Q: What does HSEsol give for a neutral O vacancy in alpha-SrSiO3 [C2/c]?
A: The change of the net moment by a vacancy is 0.00 μB.

Task: estimate the r2SCAN+rVV10 result for La3Zn2Sn2 [Immm].
Answer: bulk modulus 60 GPa

Task: estimate the DFT-r2SCAN result for Na2PbIn2O6 [C2/m].
Answer: computed band gap 1.96 eV

Task: estimate the DFT-HSE06 result for AgSbN2 [I-42d].
Answer: computed least direct gap 0.51 eV

Q: What does DFT-r2SCAN give for TmFe2Al [Pmma]?
A: The shear modulus is 58 GPa and the Young's modulus is 144 GPa.

Task: estimate the DFT-r2SCAN result for BaAl3Sn [I4mm].
Answer: density 4.39 g/cm³, energy above competing phases 40 meV/atom, cohesive energy 3.52 eV/atom and states at Fermi level 0.30 per eV per atom

Task: estimate the r2SCAN+rVV10 result for Rb2ZnGeTe4 [I-42m].
Answer: binding energy of a hydrogen-like donor 56.7 meV, orbital radius of a hydrogen-like donor 13.5 Å and static permittivity that screens a point charge 9.5

Task: estimate the DFT-r2SCAN result for ThNiBN [P4/nmm].
Answer: magnetic moment 0.00 μB per atom

Task: estimate the DFT-r2SCAN result for Ba3Ca2Si2N6(111) [C2/c].
Answer: surface energy 0.98 J/m²

Task: estimate the r2SCAN+D4 result for Ta3Te2 [I4/mmm].
Answer: exfoliation energy 23.2 meV/Å² and exfoliation energy without the dispersion term 8.61 meV/Å²

Q: What does the study of a defect (r2SCAN, against HSE06's band edges) give for a H interstitial defect (H_i) in strontium orthogermanate [Pna2_1]?
A: The defect's formation energy in mid-gap, under the growth that favours it is 0.50 eV.

Q: What does derived from a search for surface states (r2SCAN) give for lutetium orthoaluminate [Pnma] (remark: may differ on a face or cut of like energy)?
A: The share of the crystal's semilocal gap that the face keeps is 59 %.